First-principles data

crystal, system, theory, remark, segregation energy from a substitutional site in bulk MoSi2 (negative if bound) [eV]
Mo substituting for Si at the (211) twin boundary in C11b MoSi2, "substituting for Si 1.9 Å from the boundary plane, one antisite atom per 0.85 nm²", r2SCAN, not checked against measurements, -1.55
"Mo replacing Si at the coincidence heterointerface of the tetragonal polymorph of MoSi2, (110) face, and the N-terminated (111) face of TiN", "antisite on the Si sublattice at 0.1 Å from the interfacial plane, 0.71 nm² per antisite, 4:9 supercell matching, rotation 0.1°, in-plane strain in TiN of 0.9% and 0.6%", r2SCAN, "not checked against measurements; an idealized interface, with no sites tried inside the TiN; the antisite atom relaxes over 1 Å off that site", -2.91